Calculated properties

formula	space group	system	method	remark	result
BeMgO₂(11-20)	P3m1, #156	t_film = 6.1 Å	PBEsol	-	IP 5.67 eV
VTaC₂(11-20)	R-3m, #166	t_film = 4.6 Å	r²SCAN	-	D(E) averaged from about 0.2 eV below to about 0.2 eV above E_F 0.552 states/eV per atom
wurtzite SnC	P63mc	(10-10) surface, 9.2 Å film, hydrogen-capped	PBEsol	-	surface energy referenced to the bulk and molecular H₂ -0.166 J/m²
HfTi₂TaSi₈	Pm, #6	Pb at the Ti position (site 2 of 2), 1 in every 4 substituted	r²SCAN	-	substitutional energy 6.01 eV
Na₆MnCl₈	Fm-3m, #225	neutral Cl vacancy defect (5-fold site), vs. pure elements, 30 atoms/cell	PET-OMat-S (machine-learned potential)	-	formation energy E_f 4.02 eV
ullmannite-type PdSbS	P213	Sn substituting for Sb, 1 in 8	PBE	-	D(E) averaged from about 0.4 eV below to about 0.4 eV above E_F 0.402 states/eV per atom
Sn₂Mo₂Se₇S	Pm, #6	-	LDA	doubtful: it includes the strain energy of another functional's geometry	ΔE_mix vs. P21/m SnMoSe₄ and P21/m SnMoS₄ 19.99 meV atom⁻¹
Re2SiGe	P21	(100) surface, 9.6 Å film	PBE	-	D(E) averaged from about 0.2 eV below to about 0.2 eV above E_F 0.672 states/eV per atom
BaCaGa₄P₄(11-20)	P-3m1, #164	t_film = 7.9 Å	PBE	-	IP 3.29 eV
HfTiSi2	Pmc21	(010) surface, 15.4 Å film	optB88-vdW	doubtful: it includes the strain energy of another functional's geometry	γ_surf 2.48 J/m²
cubic strontium titanate	Pm-3m, #221	neutral Sr vacancy defect, vs. pure elements, 40 atoms/cell	vdW-DF-cx	doubtful: it includes the strain energy of another functional's geometry	formation energy E_f 9.13 eV
TiNb₃Co₈	P-4m2, #115	neutral Nb vacancy defect (next to 12 Co and 4 Nb), periodic cell with 24 atoms	PBE	-	D(E) averaged from about 0.4 eV below to about 0.4 eV above E_F 1.409 states/eV per atom